Calculated properties

[rev-vdW-DF2] NH2 adsorbed on Ru(0001) precovered with 3.9 C2H5 per nm², 1.02 nm² cell: Bader net charge Q_ads = -0.35 e, adsorption-induced work function change = -0.23 eV, highest adsorbate normal-mode frequency (harmonic approximation) = 3380 cm^-1
[r²SCAN] iridium monosilicide (space group No. 62), (1 0 0) surface plane, MnP-type structure, axes b < a < c, 16.6 Å slab, with a stepped cut in a cell of 6.50 × 7.06 Å at 63°, on one of the slab's two faces, for the Ir atom 1.55 Å below the outermost atom: partial charge from Bader analysis = -1.48 e, nearest Ir–Si separation = 2.296 Å
[rev-vdW-DF2 with spin-orbit coupling] bilayer of GaSe-type Ga2SSe (S-Ga-Ga-Se from the bottom) on PtSe2 in AbC BccB stacking, stacking order: bottom → top, anions: uppercase, in-plane lattices: strained to match (remark: not checked against measurements): E_VBM − E_vac (top-side vacuum, k at 0.17 of Γ→K) = -5.327 eV, contribution of layer 1 from the bottom to the valence band maximum = 88 %, contribution of layer 2 from the bottom to the valence band maximum = 12 %, conduction band edge at a fraction 0.48 of the Γ→M path, referenced to the vacuum level above the slab = -4.205 eV, CBM weight on layer 1 from the bottom = 94 %, CBM weight on layer 2 from the bottom = 6 %
[HSE06 on r²SCAN+rVV10 geometries] Hf0.5Zr0.5O2:(Y,P) in the polar Pca2₁ phase, on 3.12% and 3.12% of cation sites respectively, σ = 0, one Hf15Zr15YPO64 SQS supercell, coherent polarization reversal with polar/spacer layer exchange (remark: the band's highest image may be no saddle; another path to the same state is lower): theoretical VBM–CBM gap (at the transition state) = 5.74 eV
[binary-encounter-Bethe (BEB) theory on G0W0 levels//ωB97X-D3(BJ)] gaseous Fe(CO)4(PH3), name: tetracarbonyl(phosphine)iron (remark: not checked against measurements): electron-impact TICS at 8 eV = 0.0263 Å², electron-impact TICS at 10 eV = 0.496 Å², electron-impact TICS at 12 eV = 1.08 Å², electron-impact TICS at 15 eV = 2.18 Å², electron-impact TICS at 20 eV = 5.90 Å², electron-impact TICS at 30 eV = 12.2 Å²
[optB88-vdW//rev-vdW-DF2] H2O* + O* → 2 OH* step on the (111) surface of Rh, precovered with 11.9 O per nm², in-plane cell area 1.01 nm² (remark: not checked against measurements): ΔE of reaction with adsorbates at infinite separation = 0.75 eV
[r²SCAN on HSE06 geometries] cubic yttria, substitutional Zn impurity at the Y site, charge 0, spin 1/2, on the Y site with 6 O at a mean 2.28 Å, about C1 symmetry, nucleus: Y with 6 O at 2.23 to 2.37 Å, 2.37 Å from the atom with the most spin (remark: a lower, rearranged state exists; the isotropic part lacks core polarization): ⁸⁹Y Fermi contact coupling a_iso = 5.36 MHz, ⁸⁹Y uniaxial hyperfine constant (A∥ − a_iso)/2 = 0.21 MHz
[PBE0-D3(BJ)//ωB97X-D3(BJ)] gas-phase dissociation Te(OH)(OtBu) → Te(OH) + OtBu (remark: not checked against measurements): bond dissociation energy D_0 = 2.34 eV
[HSE06 ΔSCF on r²SCAN+rVV10 geometries] amorphous HfO2 with 6.7 OH per nm², Ta atom (bonded to 5 F, and to 2 O of the surface) of intact adsorbed TaF5, coverage 0.84 per nm² (remark: its lab check passed, but had no case like this; one small patch, and a learned potential made the glass; its calibration, in a metal, may not carry over; less sure, as electrons probably drifted into a level that the hole pulls down; less sure for a transition metal in a compound): EB(Ta 4f7/2) (adsorbate-free surface E_vac = 0, calibrated to one experimental line) = 32.86 eV
[GGA-PBEsol] bare Ir(111), band of the antisymmetric Si-F stretch of F bonded to Si (the lower in wavenumber of 2 such; one mode per cell) at the reacting site before the step F* + SiF3* → SiF4 (earlier: SiF4 dissociates at its bond to F), 1.0 nm² cell (remark: such values missed their lab check in r2SCAN+rVV10): harmonic normal-mode frequency = 870 cm^-1
[HSE] a Ga dangling bond (backed by three N) with Si in place of the Ga near the interface of HfO2 on GaN(0001), 0.7 Å into the GaN from interface 1, the Ga face, (0001), of GaN against HfO2 (remark: one site in one model): total spin magnetisation in charge state +2 = 0.00 Bohr magnetons, shortest bond length of the Si atom, to N, charge state +2 = 1.700 Å, IAO atomic charge of Si for the defect in charge state +2 = 1.49 e
[HSE06 on r²SCAN geometries] a-In–Ga–Zn–O with cation ratio In:Ga:Zn = 1:3:6, Zn atom (bonded to 4 O; 3.85 Å from the defect) at an O vacancy (charge 0; the missing O was bonded to 1 Ga and 3 Zn; nearest metals Zn at 1.5 Å, Ga at 1.6 Å, Zn at 2.0 Å, Zn at 2.7 Å and Zn at 3.5 Å) (remark: such values missed their lab check; a learned potential made the glass): C_Q(⁶⁷Zn) = 22.3 MHz